Compound & Symmetry & Case & Method & Remark & Result \\
\hline
Sr/Ta co-doped tetragonal Hf0.5Zr0.5O2 (P42/nmc) with 3.12% Sr and 6.25% Ta on the cation sites & - & fully relaxed, single Zr15Hf14Ta2SrO64 SQS & r²SCAN+rVV10 & the tetragonal cell is distorted, and is tetragonal only on average & mean net Bader charge of Ta 3.02 e; mean net Bader charge of Hf 2.74 e; mean net Bader charge of Zr 2.70 e; mean net Bader charge of Sr 1.59 e; mean net Bader charge of O -1.35 e \\
Si dangling bond (backed by three Si) with added H near the interface of HfO2/SiO2 on Si(001) & - & 0.7 Å inside the Si from interface 4, where its bottom (001) surface meets SiO2 & hybrid DFT (HSE06) & one site in one model; a lower structure may be missing; this method missed its lab check & defect passivation energy with chemical potentials set by H2 molecules (Fermi energy at Si midgap, negative if exothermic) -1.03 eV \\
0.5 ML O(3-fold hollow)/Mo(110)-(2×1) & - & N atom (in C8H21N2Si; bonded to 2 C and Si; one of 2 alike) of reacted SiH2(NEt2)2 (split into C8H21N2Si (on O) and H (on Mo)), adsorption density 0.55 nm⁻² & r²SCAN ΔSCF on r²SCAN+rVV10 geometries & not checked against measurements; other products may be lower & core-level N 1s binding-energy shift (relative to N bonded to 2 C and Si in gaseous SiH2(NEt2)2, after adding the adsorbate-free surface's work function) -0.34 eV; initial-state part of the N 1s shift (relative to N bonded to 2 C and Si in gaseous SiH2(NEt2)2, after adding the adsorbate-free surface's work function) 1.19 eV; final-state (screening) part of the N 1s shift (relative to N bonded to 2 C and Si in gaseous SiH2(NEt2)2, after adding the adsorbate-free surface's work function) -1.53 eV \\
a-InGaZnO (In:Ga:Zn = 2:3:1) & - & O atom (neighbours Ga at 1.91 Å (which has 4 O), Zn at 2.08 Å (4 O), In at 2.25 Å (5 O), In at 2.31 Å (5 O); 2.26 Å from the defect) at an O vacancy (charge +2; the missing O was bonded to 1 In and 2 Ga; nearest metals In at 2.2 Å, Ga at 2.2 Å, Ga at 2.3 Å, In at 3.4 Å and Zn at 3.4 Å), broadened by 1 eV, energy scale aligned to the experimental peak of ZnO & r²SCAN with a full core hole & not checked against measurements; a learned potential made the glass & absolute height of the 1st of 2 peaks in the oxygen K-edge absorption spectrum 1.00 Mb; O K-edge absorption cross section at the 2nd of 2 peaks 0.78 Mb \\
amorphous In-Ga-Zn oxide (In:Ga:Zn = 3:1:2) & - & nearest metal to an H on metal at interstitial H (charge -1) & DFT (r2SCAN) & such values missed their lab check, which had only other elements; a learned potential made the glass; some sites include a lasting rearrangement of the glass; most sites probably have a lower form & mean magnitude of the ¹¹⁵In quadrupolar coupling constant C_Q over 10 sites where that atom is In 328 MHz; minimum magnitude of the ¹¹⁵In quadrupolar coupling constant C_Q over 10 In sites 178 MHz; largest absolute ¹¹⁵In quadrupole coupling constant C_Q among 10 sites where the atom is In 575 MHz; 1σ spread in the magnitude of C_Q(¹¹⁵In) across 10 In sites 129 MHz; mean ¹¹⁵In abs(C_Q), 4 sites bonded to 4 O and 1 H 324 MHz; mean ¹¹⁵In abs(C_Q), 6 sites bonded to 5 O and 1 H 331 MHz \\
OsSi & No. 221 & free-standing (111) slab, 0.76 nm thick,, 9 atomic layers, Si-terminated on both sides, T = 300 K, transport along [10-1] & PBEsol on rescaled r²SCAN geometries & not checked against measurements & ballistic conductance per unit width for a Fermi level shift of -0.2 eV 7.88 G₀/nm; ballistic conductance per unit width for a Fermi level shift of -0.1 eV 6.66 G₀/nm; ballistic conductance per unit width for a Fermi level shift of +0.1 eV 5.53 G₀/nm; ballistic conductance per unit width for a Fermi level shift of +0.2 eV 4.11 G₀/nm \\
Al7InN8 & No. 8 & manganese incorporated on the indium sublattice, chemically ordered alloy & hybrid DFT (HSE06) & less sure for a partly filled d or f shell; the host's gap may be too narrow; this method missed its lab check & (2+/+) CTL above the VBM 0.74 eV; (2+/+) CTL below the CBM 3.80 eV; (+/0) CTL above the VBM 1.33 eV; donor ionization energy (+/0) 3.21 eV; acceptor ionization energy (0/-) 2.21 eV; (0/-) CTL below the CBM 2.33 eV \\
an O vacancy near the interface of Al2O3 on In0.5Ga0.5As(110) & - & 4.2 Å into the amorphous Al2O3 from interface 2, the lower (110) face of In0.5Ga0.5As against Al2O3, at a site bonded to 3 Al & DFT (r2SCAN) & one site in one model; one charge is only metastable; includes a wider rearrangement of the stack; a lower structure may be missing; the same calculation in HSE06 missed its lab check & energy of the +2/+1 transition level relative to the valence-band edge of In0.5Ga0.5As 0.66 eV; energy of the +2/0 transition level relative to the valence-band edge of In0.5Ga0.5As 0.48 eV \\
amorphous indium-gallium oxide (2:1 In:Ga) & - & O atom (bonded to 1 In and 2 Ga; 2.74 Å from the defect) at interstitial H (charge -1; as a hydroxyl; nearest metals In at 2.5 Å, Ga at 2.6 Å, In at 2.6 Å, In at 2.7 Å and In at 3.3 Å) & LAK on r²SCAN geometries & such values missed their lab check; a learned potential made the glass; metals trap two of the electrons, and in HSE06 such forms are almost never as stable as charge +1 & electric quadrupole coupling constant C_Q of the O-17 nucleus 5.25 MHz \\
Nb & Im-3m & free-standing 1.17 nm thick (110) film, 5 atomic layers, with 6.4 F atoms/nm² adsorbed in an ordered layer on the top face & DFT (r2SCAN) & this method missed its lab check on elements' work functions & electron work function W, mean of the top and bottom sides 4.53 eV \\
β-Ga2O3 & - & complex of lithium at an interstitial site and lithium incorporated on the gallium sublattice, charge 0, spin 1/2, on the Ga site with 4 O at a mean 1.84 Å, about C1 symmetry, nucleus: Ga with 4 O at 1.82 to 1.87 Å, 3.26 Å from the atom with the most spin & DD-PBE0 on HSE06 geometries & a lower, rearranged state exists; the isotropic part lacks core polarization & A_iso(⁶⁹Ga) -16.0 MHz; ⁶⁹Ga anisotropic hyperfine parameter b (A∥ = a + 2b) 0.48 MHz \\
fluorinated wurtzite ZnO(10-10) (F coverage 11.9 nm⁻²) & - & surface F atom (bonded to Si of the adsorbate; level with the adsorbate-free surface's top heavy atom) beside reacted SiMe3Cl (split into C3H9Si (on F) and Cl (on Zn)), adsorption density 0.75 nm⁻² & r²SCAN ΔSCF on r²SCAN+rVV10 geometries & its lab check passed, but had no case like this; the surface is metastable, as it has a lower form; other products may be lower & F 1s core ionization energy (relative to the vacuum level of the surface with no adsorbate, calibrated using one experimental peak) 692.19 eV \\
Hacac adsorbed on Al/Ru-terminated RuAl(110) & - & Hacac: acetylacetone (enol) & rev-vdW-DF2 & this method missed its lab check on binding energies & adsorption free energy in the harmonic approximation at 200 °C and 10 Pa -0.27 eV; adsorption free energy in the harmonic approximation at 300 °C and 10 Pa 0.04 eV; adsorption free energy in the harmonic approximation at 400 °C and 10 Pa 0.35 eV \\
HfI4/HfSi(210) adsorption system (Si-terminated surface, crystal axes chosen so that b < c < a) & - & - & r²SCAN+rVV10//rev-vdW-DF2 & the same calculation in rev-vdW-DF2 missed its lab check on binding energies & adsorption free energy in the harmonic approximation at 200 °C and 10 Pa -2.14 eV; adsorption free energy in the harmonic approximation at 300 °C and 10 Pa -1.86 eV; adsorption free energy in the harmonic approximation at 400 °C and 10 Pa -1.58 eV \\
hydroxylated monoclinic HfO2 (-111) with terminal and bridging OH densities of 2.3 and 2.3 nm⁻² respectively & - & reaction O-H* + O-SiH3* → (O)2SiH2* + H2 (later ligand exchange; following O-H* + SiH3(NiPr2) → O-SiH3* + HNiPr2; the grafted Si is bonded to two O of the surface), cell area 1.31 nm² & HSE06-D3(BJ)//r²SCAN+rVV10 & not checked against measurements & reaction energy to the separated products 0.12 eV; reaction energy to the infinitely separated products, at the most favorable site found -0.21 eV; energy of reaction to the adsorbed products, without desorption 0.23 eV \\
AlOs & No. 221 & tantalum diffusing by the vacancy mechanism, begun from Ta on an Os site and an Os vacancy, lowest pair configuration with Ta relocated to an Al site & PBEsol on r²SCAN geometries & not checked against measurements; the host rearranges differently round the pair and the lone vacancy & binding energy of the solute–vacancy pair (positive values mean binding) 0.92 eV \\